Relaxed structures from a DFT study of Ca on Ga's site next to Cd on Ga's site in GaN (P63mc)

They can include metastable forms and reference structures, such as a clean host or a free molecule. Learned potentials proposed many of the starting structures, and made any amorphous part.

A periodic cell (CaCdGa148N150, charge -1, net moment 1 μB), relaxed in r2SCAN:
300
Lattice="15.919 0 0 -7.9595 13.7863 0 0 0 15.5531" pbc="T T T"
Ga 6.379 1.84 0.001
Ga 9.527 1.837 0.003
Ga 4.776 4.596 0.001
Ga 7.959 4.598 0.001
Ga 11.139 4.602 -0.001
Ga -3.196 7.364 0.002
Ga 3.19 7.363 0.001
Ga 6.369 7.351 0.001
Ga 9.548 7.351 0
Ga -4.772 10.094 0.002
Ga 1.589 10.108 -0.002
Ga 4.763 10.09 0.003
Ga 7.963 10.104 -0.001
Ga -0.003 12.866 -0.002
N 12.504 1.968 1.861
N 6.364 12.602 1.861
N 3.181 12.866 1.947
N 3.255 1.846 1.953
N 6.373 1.844 1.954
N 9.494 1.843 1.953
N 0.336 2.033 2.049
N -1.594 4.602 1.961
N 4.783 4.6 1.955
N 7.954 4.6 1.953
N 11.112 4.643 1.95
N 1.634 4.653 1.953
N 6.369 7.346 1.953
N -3.189 7.361 1.958
N -0.003 7.358 1.956
N 3.191 7.356 1.954
N 9.547 7.351 1.952
N -4.772 10.102 1.958
N -1.594 10.109 1.953
N 1.587 10.108 1.954
N 4.75 10.059 1.953
N 7.985 10.06 1.95
N -6.364 12.863 1.961
N -3.181 12.863 1.956
N -0.005 12.864 1.954
Ca 14.366 0.942 2.478
Ga 1.714 0.899 2.648
Ga 4.811 0.912 2.6
Ga 7.945 0.914 2.599
Ga 11.1 0.936 2.58
Ga 3.193 3.682 2.593
Ga 6.37 3.678 2.592
Ga 9.547 3.679 2.584
Ga 12.692 3.704 2.583
Ga 0.043 3.793 2.648
Ga -1.6 6.443 2.595
Ga 4.778 6.436 2.592
Ga 7.959 6.434 2.592
Ga 1.602 6.468 2.6
Ga 11.134 6.451 2.597
Ga -3.181 9.193 2.597
Ga -0.004 9.195 2.592
Ga 3.172 9.181 2.599
Ga 6.367 9.187 2.584
Ga 9.561 9.175 2.597
Ga -4.772 11.938 2.595
Ga -1.591 11.943 2.592
Ga 1.594 11.95 2.587
Ga 4.768 11.903 2.58
Ga 7.962 11.898 2.583
N 11.141 0.922 4.544
N 6.369 3.676 4.547
N 9.55 3.678 4.543
N 12.732 3.684 4.548
N 4.776 6.435 4.547
N 7.96 6.434 4.546
N -3.181 9.193 4.55
N -0.001 9.194 4.547
N 6.368 9.19 4.543
N -1.59 11.947 4.547
N 1.592 11.949 4.544
N 4.777 11.945 4.544
N 7.964 11.943 4.548
N 1.621 0.908 4.591
N 4.787 0.917 4.554
N 7.958 0.917 4.552
N 0.005 3.707 4.591
N 3.185 3.678 4.552
N -1.593 6.441 4.55
N 1.595 6.445 4.554
N 11.142 6.44 4.551
N 3.181 9.192 4.552
N 9.555 9.187 4.551
N -4.771 11.944 4.55
N 14.339 0.927 4.73
Ga 0.01 1.845 5.216
Ga 3.201 1.842 5.206
Ga 6.374 1.84 5.191
Ga 9.555 1.838 5.182
Ga 12.742 1.839 5.205
Ga -1.602 4.602 5.2
Ga 1.603 4.609 5.206
Ga 4.779 4.598 5.185
Ga 7.961 4.596 5.183
Ga 11.142 4.597 5.183
Ga -3.185 7.356 5.187
Ga -0.001 7.357 5.188
Ga 3.188 7.358 5.191
Ga 6.369 7.355 5.183
Ga 9.55 7.353 5.189
Ga -4.774 10.108 5.187
Ga -1.591 10.111 5.187
Ga 1.592 10.113 5.184
Ga 4.777 10.114 5.182
Ga 7.96 10.109 5.183
Ga -6.367 12.855 5.2
Ga -3.181 12.865 5.188
Ga 0.002 12.866 5.184
Ga 3.19 12.871 5.176
Ga 6.371 12.873 5.205
N 6.37 1.84 7.141
N 9.547 1.84 7.137
N 4.779 4.598 7.137
N 7.958 4.597 7.136
N 11.139 4.601 7.137
N -3.185 7.355 7.139
N 0 7.356 7.139
N 3.186 7.354 7.141
N 6.368 7.352 7.136
N 9.55 7.352 7.141
N -4.775 10.108 7.139
N -1.592 10.11 7.14
N 1.59 10.11 7.137
N 4.775 10.106 7.137
N 7.961 10.104 7.137
N -3.181 12.866 7.139
N -0.001 12.866 7.137
N 3.183 12.867 7.135
N 3.194 1.841 7.154
N 12.719 1.849 7.166
N 0.023 1.852 7.174
N -1.594 4.599 7.152
N 1.599 4.604 7.154
N 6.368 12.849 7.166
N -6.366 12.864 7.152
Ga 1.598 0.92 7.792
Ga 4.782 0.917 7.782
Ga 7.96 0.919 7.775
Ga 11.139 0.919 7.779
Ga 14.33 0.921 7.756
Ga 0.003 3.682 7.792
Ga 3.19 3.68 7.783
Ga 6.369 3.678 7.778
Ga 9.55 3.677 7.774
Ga 12.728 3.681 7.784
Ga -1.593 6.438 7.778
Ga 1.593 6.441 7.782
Ga 4.777 6.435 7.778
Ga 7.958 6.433 7.777
Ga 11.142 6.435 7.777
Ga -3.184 9.191 7.779
Ga 0 9.193 7.779
Ga 3.183 9.192 7.775
Ga 6.367 9.19 7.774
Ga 9.551 9.19 7.777
Ga -4.773 11.946 7.778
Ga -1.591 11.948 7.779
Ga 1.593 11.949 7.773
Ga 4.773 11.945 7.779
Ga 7.959 11.94 7.784
N 1.594 0.918 9.743
N 4.78 0.916 9.73
N 7.956 0.917 9.726
N 11.134 0.916 9.729
N 14.327 0.919 9.725
N 0 3.679 9.743
N 3.188 3.679 9.729
N 6.367 3.677 9.73
N 9.547 3.678 9.725
N 12.729 3.682 9.731
N -1.593 6.442 9.727
N 1.591 6.439 9.73
N 4.776 6.433 9.73
N 7.958 6.433 9.729
N 11.142 6.436 9.728
N -3.184 9.191 9.73
N -0.002 9.192 9.731
N 3.18 9.19 9.726
N 6.367 9.187 9.725
N 9.552 9.189 9.728
N -4.77 11.944 9.727
N -1.593 11.947 9.731
N 1.587 11.946 9.725
N 4.768 11.943 9.729
N 7.961 11.94 9.731
Ga -0.006 1.835 10.384
Ga 3.189 1.841 10.365
Ga 6.368 1.838 10.369
Ga 9.547 1.84 10.364
Ga 12.732 1.838 10.357
Ga -1.598 4.602 10.361
Ga 1.596 4.6 10.365
Ga 4.776 4.596 10.373
Ga 7.958 4.595 10.37
Ga 11.138 4.597 10.368
Ga -3.186 7.354 10.369
Ga -0.002 7.354 10.372
Ga 3.184 7.354 10.369
Ga 6.367 7.352 10.37
Ga 9.55 7.352 10.368
Ga -4.776 10.108 10.369
Ga -1.593 10.11 10.371
Ga 1.59 10.11 10.368
Ga 4.774 10.106 10.364
Ga 7.958 10.105 10.368
Ga -6.365 12.859 10.361
Ga -3.184 12.866 10.372
Ga -0.001 12.867 10.368
Ga 3.179 12.865 10.363
Ga 6.365 12.865 10.357
N -0.009 1.834 12.349
N 3.198 1.846 12.306
N 6.368 1.84 12.318
N 9.537 1.843 12.31
N 12.716 1.843 12.303
N -1.606 4.61 12.298
N 1.606 4.605 12.306
N 4.777 4.597 12.324
N 7.956 4.596 12.321
N 11.132 4.6 12.316
N -3.189 7.355 12.319
N -0.003 7.353 12.323
N 3.185 7.353 12.318
N 6.366 7.35 12.321
N 9.548 7.351 12.318
N -4.776 10.105 12.319
N -1.594 10.109 12.322
N 1.589 10.108 12.319
N 4.773 10.096 12.31
N 7.958 10.098 12.316
N -6.363 12.848 12.298
N 6.362 12.849 12.303
N -3.185 12.866 12.323
N -0.004 12.866 12.319
N 3.174 12.862 12.308
Ga 1.616 0.9 12.941
Ga 11.126 0.916 12.943
Ga -0.005 3.708 12.941
Ga 12.732 3.683 12.944
Ga 4.764 11.936 12.943
Ga 7.963 11.943 12.944
Ga 4.778 0.919 12.963
Ga 7.956 0.919 12.959
Ga 14.288 0.897 12.963
Ga 3.182 3.676 12.962
Ga 6.367 3.676 12.962
Ga 9.548 3.676 12.961
Ga -1.598 6.436 12.966
Ga 1.593 6.436 12.963
Ga 4.774 6.434 12.962
Ga 7.958 6.433 12.96
Ga 11.14 6.435 12.96
Ga -3.186 9.19 12.962
Ga -0.002 9.19 12.963
Ga 3.181 9.188 12.959
Ga 6.365 9.189 12.961
Ga 9.55 9.188 12.96
Ga -4.777 11.942 12.966
Ga -1.594 11.948 12.963
Ga 1.588 11.946 12.961
N 1.79 0.802 14.841
N -0.003 3.907 14.841
N 14.122 0.801 14.882
N 4.818 0.913 14.911
N 7.95 0.914 14.907
N 11.072 0.903 14.88
N 3.185 3.677 14.918
N 6.369 3.678 14.915
N 9.546 3.678 14.914
N 12.728 3.702 14.886
N 4.777 6.435 14.915
N 7.958 6.433 14.912
N 11.137 6.441 14.91
N -1.613 6.475 14.916
N 1.608 6.474 14.911
N -3.183 9.192 14.913
N -0.003 9.195 14.914
N 3.175 9.186 14.907
N 6.366 9.186 14.914
N 9.554 9.182 14.91
N -4.751 11.91 14.916
N -1.59 11.944 14.914
N 1.579 11.941 14.912
N 4.726 11.895 14.88
N 7.977 11.93 14.886
Cd -0.003 1.837 15.486
Ga 3.222 1.827 15.548
Ga 12.64 1.855 15.521
Ga -1.607 4.631 15.547
Ga 1.601 4.635 15.548
Ga -0.003 7.357 15.55
Ga -6.345 12.838 15.547
Ga 6.334 12.777 15.521
Ga -3.182 12.863 15.55
Ga 3.177 12.864 15.541
Ga -1.594 10.109 15.551

A periodic cell (CaCdGa148N150, charge +1, net moment 1 μB), relaxed in HSEsol:
300
Lattice="15.8109 0 0 -7.9054 13.6926 0 0 0 15.4283" pbc="T T T"
Ga 6.36 1.834 0.014
Ga 9.462 1.838 0.01
Ga 12.531 1.866 0.032
Ga -1.586 4.624 0.001
Ga 1.584 4.61 0.005
Ga 4.753 4.577 0.008
Ga 7.907 4.572 0.002
Ga 11.062 4.579 -0.001
Ga -3.172 7.316 0.009
Ga 3.171 7.316 0.007
Ga 6.329 7.3 0.005
Ga 9.484 7.3 0.002
Ga -4.727 10.008 0.014
Ga -1.575 10.038 0.003
Ga 1.579 10.038 0.002
Ga 4.734 10.013 0.01
Ga 7.909 10.021 0.01
Ga 6.291 12.668 0.042
Ga -3.141 12.771 0.012
Ga 0.003 12.776 0.004
Ga 3.144 12.77 0.005
Ga 3.287 1.853 0.062
Ga -6.267 12.664 0.066
N 6.334 1.828 1.947
N 9.489 1.828 1.942
N 12.647 1.827 1.946
N -1.581 4.568 1.941
N 1.586 4.569 1.945
N 4.748 4.568 1.944
N 7.908 4.566 1.939
N 11.069 4.565 1.936
N -3.164 7.304 1.944
N 0.002 7.304 1.936
N 3.167 7.306 1.943
N 6.327 7.304 1.94
N 9.486 7.303 1.939
N -4.739 10.035 1.948
N -1.579 10.041 1.94
N 1.584 10.041 1.938
N 4.744 10.04 1.942
N 7.906 10.04 1.943
N -3.159 12.78 1.948
N 0.003 12.781 1.94
N 3.164 12.78 1.939
N 3.185 1.833 1.979
N -6.318 12.757 1.981
N 6.324 12.773 1.954
N 0.005 1.814 2.077
Ga 1.587 0.913 2.604
Ga 4.761 0.909 2.597
Ga 7.911 0.911 2.58
Ga 11.063 0.91 2.584
Ga 14.236 0.915 2.611
Ga 0.003 3.645 2.588
Ga 3.163 3.665 2.591
Ga 6.328 3.655 2.577
Ga 9.488 3.656 2.574
Ga 12.653 3.662 2.578
Ga -1.579 6.393 2.574
Ga 1.582 6.393 2.574
Ga 4.745 6.393 2.576
Ga 7.907 6.39 2.575
Ga 11.068 6.391 2.574
Ga -3.155 9.125 2.58
Ga 0.002 9.127 2.571
Ga 3.16 9.127 2.578
Ga 6.324 9.125 2.578
Ga 9.489 9.124 2.579
Ga -4.727 11.854 2.599
Ga -1.574 11.863 2.575
Ga 1.58 11.864 2.574
Ga 4.734 11.861 2.587
Ga 7.906 11.857 2.602
N 1.597 0.904 4.544
N 4.751 0.911 4.528
N 7.908 0.911 4.513
N 11.064 0.912 4.515
N 14.215 0.904 4.543
N 0 3.664 4.533
N 3.164 3.653 4.526
N 6.326 3.653 4.513
N 9.486 3.653 4.509
N 12.647 3.652 4.513
N -1.582 6.394 4.511
N 1.583 6.394 4.511
N 4.745 6.392 4.512
N 7.905 6.391 4.511
N 11.066 6.391 4.51
N -3.159 9.128 4.514
N 0.002 9.129 4.508
N 3.162 9.129 4.513
N 6.324 9.128 4.513
N 9.487 9.127 4.513
N -4.738 11.862 4.529
N -1.577 11.865 4.511
N 1.581 11.866 4.51
N 4.74 11.863 4.517
N 7.905 11.866 4.532
Ga 0.002 1.827 5.134
Ga 6.331 1.829 5.146
Ga 9.484 1.829 5.143
Ga -1.582 4.57 5.146
Ga 1.58 4.571 5.148
Ga 4.747 4.567 5.145
Ga 7.906 4.566 5.144
Ga 11.066 4.567 5.141
Ga -3.162 7.302 5.141
Ga 0 7.304 5.14
Ga 3.162 7.303 5.143
Ga 6.325 7.302 5.145
Ga 9.486 7.301 5.144
Ga -4.741 10.033 5.148
Ga -1.578 10.04 5.144
Ga 1.58 10.04 5.143
Ga 4.742 10.037 5.146
Ga 7.906 10.034 5.148
Ga -3.153 12.776 5.148
Ga 0.002 12.778 5.144
Ga 3.158 12.778 5.145
Ga 3.168 1.826 5.158
Ga 12.641 1.829 5.152
Ga -6.319 12.777 5.161
Ga 6.318 12.775 5.157
N -0.003 1.826 7.087
N 3.163 1.825 7.1
N 6.328 1.829 7.082
N 9.482 1.829 7.079
N 12.639 1.829 7.087
N -1.588 4.57 7.082
N 1.581 4.569 7.085
N 4.747 4.567 7.081
N 7.904 4.566 7.082
N 11.061 4.568 7.077
N -3.166 7.304 7.078
N 0 7.305 7.077
N 3.163 7.303 7.081
N 6.324 7.302 7.083
N 9.484 7.303 7.082
N -4.744 10.036 7.083
N -1.58 10.041 7.081
N 1.58 10.041 7.081
N 4.742 10.038 7.082
N 7.904 10.035 7.083
N -6.323 12.779 7.102
N -3.156 12.776 7.081
N 0 12.779 7.081
N 3.158 12.778 7.08
N 6.318 12.775 7.091
Ga 1.574 0.918 7.721
Ga 4.753 0.908 7.702
Ga 7.906 0.911 7.71
Ga 11.057 0.911 7.705
Ga 14.222 0.914 7.703
Ga -0.005 3.658 7.702
Ga 3.164 3.66 7.7
Ga 6.325 3.653 7.713
Ga 9.484 3.654 7.71
Ga 12.641 3.659 7.704
Ga -1.583 6.397 7.706
Ga 1.579 6.395 7.71
Ga 4.742 6.392 7.711
Ga 7.905 6.39 7.712
Ga 11.066 6.392 7.71
Ga -3.16 9.127 7.71
Ga 0 9.128 7.712
Ga 3.159 9.127 7.711
Ga 6.322 9.126 7.712
Ga 9.487 9.126 7.713
Ga -4.733 11.861 7.703
Ga -1.577 11.863 7.714
Ga 1.578 11.864 7.712
Ga 4.734 11.862 7.709
Ga 7.901 11.859 7.7
N 4.758 0.903 9.638
N 7.904 0.909 9.647
N 11.048 0.907 9.64
N 14.207 0.909 9.647
N -0.009 3.668 9.643
N 3.165 3.664 9.637
N 9.481 3.654 9.65
N 12.636 3.661 9.639
N -1.585 6.404 9.641
N 1.579 6.396 9.647
N 11.063 6.394 9.649
N -3.159 9.129 9.647
N 3.159 9.126 9.65
N -4.727 11.858 9.639
N 4.731 11.859 9.648
N 7.897 11.855 9.637
N 1.568 0.92 9.693
N 6.322 3.652 9.653
N 4.742 6.392 9.652
N 7.903 6.391 9.652
N 0 9.128 9.651
N 6.322 9.127 9.652
N 9.486 9.129 9.654
N -1.577 11.863 9.653
N 1.578 11.863 9.651
Ga 3.192 1.838 10.233
Ga 12.615 1.838 10.247
Ga -6.319 12.749 10.234
Ga 6.316 12.766 10.249
Ga 6.331 1.826 10.277
Ga 9.476 1.829 10.275
Ga -0.047 1.855 10.277
Ga -1.599 4.583 10.264
Ga 1.582 4.572 10.266
Ga 4.745 4.569 10.279
Ga 7.903 4.566 10.282
Ga 11.058 4.571 10.28
Ga -3.166 7.306 10.277
Ga -0.003 7.304 10.281
Ga 3.16 7.303 10.28
Ga 6.323 7.301 10.279
Ga 9.484 7.303 10.282
Ga -4.738 10.034 10.277
Ga -1.579 10.038 10.281
Ga 1.579 10.039 10.28
Ga 4.738 10.034 10.278
Ga 7.903 10.033 10.279
Ga -3.154 12.775 10.278
Ga 0.001 12.778 10.281
Ga 3.154 12.778 10.276
N 6.359 1.832 12.217
N 9.468 1.835 12.215
N 12.56 1.849 12.185
N -0.207 1.939 12.215
N 3.363 1.919 12.154
N -1.636 4.618 12.193
N 1.59 4.573 12.201
N 4.756 4.578 12.222
N 7.901 4.57 12.222
N 11.049 4.575 12.221
N -3.176 7.312 12.214
N -0.003 7.304 12.222
N 3.163 7.304 12.219
N 6.325 7.302 12.221
N 9.48 7.304 12.222
N -4.731 10.01 12.217
N -1.578 10.039 12.222
N 1.581 10.039 12.22
N 4.739 10.033 12.219
N 7.898 10.023 12.224
N -6.305 12.567 12.155
N -3.153 12.776 12.225
N 0.003 12.778 12.222
N 3.155 12.779 12.22
N 6.314 12.755 12.194
Ga 14.106 0.897 12.729
Cd 1.557 0.936 12.777
Ga 11.024 0.911 12.843
Ga 12.631 3.668 12.84
Ga -0.046 3.763 12.836
Ga 4.724 11.852 12.841
Ga 4.81 0.901 12.867
Ga 7.916 0.907 12.855
Ga 3.165 3.696 12.873
Ga 6.331 3.654 12.858
Ga 9.479 3.657 12.853
Ga -1.598 6.419 12.857
Ga 1.58 6.401 12.857
Ga 4.741 6.404 12.86
Ga 7.905 6.391 12.856
Ga 11.063 6.397 12.853
Ga -3.15 9.12 12.858
Ga 0.003 9.127 12.855
Ga 3.156 9.125 12.853
Ga 6.311 9.12 12.859
Ga 9.491 9.122 12.856
Ga -4.699 11.819 12.864
Ga 7.875 11.841 12.862
Ga -1.568 11.858 12.857
Ga 1.577 11.859 12.853
N 13.873 0.712 14.667
N -0.003 3.884 14.722
N 4.805 0.904 14.799
N 7.914 0.906 14.793
N 11.021 0.9 14.786
N 3.166 3.655 14.806
N 6.328 3.654 14.798
N 9.486 3.655 14.795
N 12.651 3.657 14.789
N -1.603 6.44 14.793
N 1.604 6.432 14.792
N 4.748 6.397 14.796
N 7.905 6.393 14.794
N 11.064 6.397 14.793
N -3.154 9.129 14.794
N 0.003 9.134 14.793
N 3.161 9.133 14.791
N 6.325 9.129 14.796
N 9.489 9.129 14.796
N -4.701 11.82 14.797
N 4.712 11.836 14.785
N -1.571 11.862 14.796
N 1.577 11.861 14.793
N 7.91 11.872 14.804
N 1.868 0.752 14.88
Ca -0.07 1.779 15.283
Ga 0.002 7.31 15.424

A periodic cell (CaCdGa148N150), relaxed in HSEsol:
300
Lattice="15.8109 0 0 -7.9054 13.6926 0 0 0 15.4283" pbc="T T T"
Ga 6.357 1.834 0.007
Ga 9.462 1.837 0.009
Ga 12.535 1.861 0.029
Ga 4.753 4.579 0.002
Ga 7.908 4.571 -0.001
Ga -3.171 7.317 0.007
Ga 3.173 7.317 0.005
Ga 6.33 7.3 0.004
Ga 9.485 7.3 -0.001
Ga -4.727 10.01 0.008
Ga -1.577 10.04 0
Ga 1.578 10.039 0
Ga 4.735 10.012 0.008
Ga 7.908 10.02 0.005
Ga 6.295 12.665 0.035
Ga -3.149 12.776 0.002
Ga 0 12.777 0.001
Ga 3.144 12.769 0.003
Ga 3.288 1.858 0.054
Ga -6.271 12.66 0.061
N 6.335 1.828 1.945
N 9.489 1.827 1.943
N 12.647 1.825 1.946
N -1.58 4.568 1.94
N 1.587 4.57 1.942
N 4.75 4.569 1.943
N 7.91 4.566 1.938
N 11.071 4.564 1.936
N -3.163 7.303 1.945
N 0.002 7.304 1.936
N 3.167 7.307 1.943
N 6.328 7.303 1.941
N 9.488 7.301 1.938
N -4.739 10.033 1.946
N -1.579 10.041 1.94
N 1.583 10.042 1.939
N 4.744 10.039 1.943
N 7.906 10.037 1.943
N -3.16 12.78 1.945
N 0.003 12.781 1.94
N 3.163 12.779 1.939
N 3.187 1.836 1.978
N -6.319 12.753 1.981
N 6.323 12.77 1.951
N 0.005 1.813 2.057
Ga 1.586 0.912 2.592
Ga 4.76 0.91 2.592
Ga 7.91 0.911 2.578
Ga 11.064 0.909 2.583
Ga 14.241 0.914 2.603
Ga 0.006 3.641 2.578
Ga 3.165 3.665 2.587
Ga 6.328 3.654 2.574
Ga 9.489 3.655 2.573
Ga 12.656 3.66 2.577
Ga -1.577 6.391 2.573
Ga 1.582 6.392 2.572
Ga 4.746 6.393 2.574
Ga 7.908 6.39 2.574
Ga 11.069 6.39 2.573
Ga -3.156 9.125 2.578
Ga 0.001 9.127 2.57
Ga 3.16 9.127 2.577
Ga 6.325 9.124 2.577
Ga 9.49 9.124 2.576
Ga -4.727 11.854 2.595
Ga -1.577 11.865 2.572
Ga 1.579 11.864 2.574
Ga 4.735 11.861 2.585
Ga 7.906 11.855 2.599
N 1.596 0.904 4.535
N 4.751 0.911 4.525
N 7.908 0.912 4.513
N 11.065 0.912 4.515
N 14.217 0.904 4.537
N 0.001 3.661 4.527
N 3.164 3.654 4.523
N 6.327 3.653 4.511
N 9.487 3.652 4.509
N 12.649 3.651 4.513
N -1.581 6.393 4.51
N 1.583 6.394 4.51
N 4.745 6.392 4.511
N 7.907 6.39 4.511
N 11.067 6.39 4.51
N -3.16 9.128 4.514
N 0.001 9.13 4.508
N 3.162 9.129 4.513
N 6.324 9.127 4.512
N 9.487 9.126 4.512
N -4.737 11.861 4.527
N -1.578 11.865 4.51
N 1.581 11.866 4.51
N 4.74 11.863 4.516
N 7.904 11.865 4.53
Ga 0.005 1.825 5.134
Ga 6.33 1.829 5.147
Ga 9.485 1.828 5.143
Ga -1.579 4.567 5.145
Ga 1.58 4.569 5.147
Ga 4.747 4.567 5.144
Ga 7.906 4.565 5.144
Ga 11.067 4.566 5.142
Ga -3.162 7.302 5.142
Ga 0.001 7.304 5.14
Ga 3.163 7.302 5.143
Ga 6.325 7.301 5.144
Ga 9.487 7.301 5.145
Ga -4.741 10.035 5.148
Ga -1.579 10.041 5.144
Ga 1.58 10.04 5.144
Ga 4.742 10.037 5.146
Ga 7.906 10.035 5.147
Ga -3.156 12.777 5.149
Ga 0 12.779 5.144
Ga 3.159 12.778 5.145
Ga 3.166 1.825 5.156
Ga 12.645 1.827 5.151
Ga -6.319 12.779 5.159
Ga 6.319 12.775 5.156
N -0.001 1.825 7.085
N 3.161 1.825 7.095
N 6.327 1.829 7.081
N 9.482 1.828 7.079
N 12.642 1.828 7.086
N -1.585 4.568 7.081
N 1.58 4.569 7.082
N 4.748 4.568 7.078
N 7.905 4.566 7.081
N 11.063 4.567 7.077
N -3.165 7.304 7.078
N 0 7.306 7.077
N 3.163 7.303 7.079
N 6.325 7.302 7.081
N 9.485 7.303 7.082
N -4.744 10.037 7.082
N -1.581 10.042 7.081
N 1.58 10.041 7.081
N 4.742 10.038 7.081
N 7.905 10.034 7.08
N -6.324 12.78 7.097
N -3.158 12.778 7.081
N -0.001 12.779 7.081
N 3.157 12.778 7.08
N 6.318 12.776 7.089
Ga 1.577 0.916 7.735
Ga 4.748 0.911 7.709
Ga 7.903 0.913 7.712
Ga 11.059 0.911 7.706
Ga 14.227 0.914 7.708
Ga -0.002 3.654 7.708
Ga 3.165 3.659 7.705
Ga 6.324 3.653 7.716
Ga 9.484 3.653 7.712
Ga 12.644 3.658 7.705
Ga -1.582 6.395 7.707
Ga 1.58 6.394 7.711
Ga 4.743 6.391 7.713
Ga 7.905 6.39 7.715
Ga 11.066 6.392 7.712
Ga -3.162 9.128 7.712
Ga -0.002 9.128 7.714
Ga 3.16 9.127 7.712
Ga 6.323 9.126 7.714
Ga 9.486 9.127 7.717
Ga -4.738 11.863 7.71
Ga -1.581 11.866 7.717
Ga 1.577 11.865 7.714
Ga 4.736 11.862 7.711
Ga 7.903 11.859 7.705
N 4.756 0.906 9.639
N 7.903 0.91 9.648
N 11.049 0.907 9.641
N -0.006 3.666 9.646
N 3.167 3.669 9.632
N 12.638 3.66 9.639
N -1.584 6.403 9.641
N 1.579 6.399 9.646
N 4.743 6.395 9.649
N 11.065 6.393 9.65
N -3.16 9.129 9.647
N 3.157 9.128 9.649
N -4.731 11.859 9.64
N 4.73 11.859 9.647
N 7.894 11.852 9.633
N 1.571 0.919 9.692
N 14.211 0.908 9.65
N 6.323 3.653 9.653
N 9.483 3.653 9.65
N 7.904 6.391 9.652
N -0.002 9.13 9.651
N 6.32 9.126 9.65
N 9.485 9.128 9.654
N -1.581 11.866 9.654
N 1.576 11.865 9.651
Ga -0.035 1.849 10.294
Ga 3.191 1.847 10.267
Ga 6.326 1.827 10.284
Ga 9.476 1.828 10.278
Ga 12.621 1.835 10.251
Ga -1.594 4.58 10.268
Ga 1.587 4.571 10.269
Ga 4.743 4.571 10.288
Ga 7.902 4.566 10.285
Ga 11.061 4.57 10.283
Ga -3.165 7.307 10.28
Ga -0.002 7.305 10.283
Ga 3.161 7.303 10.281
Ga 6.322 7.302 10.284
Ga 9.484 7.303 10.285
Ga -4.741 10.037 10.285
Ga -1.582 10.041 10.284
Ga 1.578 10.04 10.282
Ga 4.739 10.034 10.279
Ga 7.901 10.034 10.287
Ga -6.326 12.747 10.268
Ga -3.163 12.781 10.285
Ga -0.003 12.78 10.283
Ga 3.154 12.778 10.278
Ga 6.32 12.763 10.253
N 6.366 1.833 12.22
N 9.473 1.833 12.216
N 12.564 1.844 12.187
N -0.207 1.94 12.23
N 3.355 1.94 12.163
N -1.631 4.618 12.194
N 1.597 4.579 12.2
N 4.768 4.602 12.225
N 7.907 4.57 12.224
N 11.055 4.572 12.222
N -3.171 7.309 12.216
N -0.001 7.307 12.223
N 3.164 7.309 12.219
N 6.326 7.302 12.222
N 9.483 7.299 12.223
N -4.727 10.003 12.22
N -1.579 10.041 12.224
N 1.579 10.041 12.221
N 4.736 10.031 12.219
N 7.885 10.002 12.226
N -6.326 12.561 12.166
N 6.312 12.746 12.194
N -3.16 12.78 12.227
N 0.001 12.778 12.224
N 3.154 12.777 12.221
Ga 14.119 0.889 12.727
Cd 1.594 0.913 12.765
Ga 11.028 0.91 12.843
Ga 12.64 3.664 12.838
Ga -0.033 3.756 12.829
Ga 9.487 9.123 12.85
Ga -4.727 11.824 12.849
Ga 4.728 11.85 12.839
Ga 7.894 11.826 12.847
Ga 4.787 0.922 12.851
Ga 7.913 0.911 12.854
Ga 3.188 3.686 12.854
Ga 6.327 3.656 12.851
Ga 9.481 3.655 12.852
Ga -1.595 6.416 12.856
Ga 1.584 6.398 12.855
Ga 4.748 6.406 12.857
Ga 7.904 6.391 12.853
Ga 11.066 6.395 12.851
Ga -3.154 9.119 12.856
Ga 0 9.129 12.855
Ga 3.155 9.126 12.852
Ga 6.313 9.114 12.856
Ga -1.581 11.865 12.855
Ga 1.574 11.861 12.853
N 13.871 0.706 14.666
N 0.002 3.894 14.719
N 4.806 0.906 14.795
N 7.916 0.907 14.794
N 11.021 0.899 14.787
N 3.171 3.661 14.804
N 6.331 3.656 14.797
N 9.489 3.654 14.795
N 12.655 3.655 14.79
N -1.602 6.44 14.794
N 1.605 6.436 14.793
N 4.75 6.401 14.799
N 7.907 6.392 14.794
N 11.067 6.395 14.794
N -3.153 9.127 14.795
N 0.002 9.135 14.794
N 3.16 9.135 14.792
N 6.322 9.126 14.799
N 9.489 9.125 14.796
N -4.703 11.817 14.795
N 4.71 11.833 14.786
N -1.573 11.863 14.796
N 1.575 11.862 14.794
N 7.908 11.864 14.804
N 1.865 0.751 14.912
Ca -0.068 1.783 15.245
Ga -1.581 4.624 15.426
Ga 1.592 4.61 15.426
Ga 11.065 4.577 15.426
Ga 0.003 7.309 15.422
